formula, space group, case, method, remark, net spin moment of the cell [μB], largest spin moment on one atom [μB]
Ca3N3V, #63, "Ti dopant on a vanadium site, 1 in 4", DFT-PBEsol, doubtful, 0.333, 0.109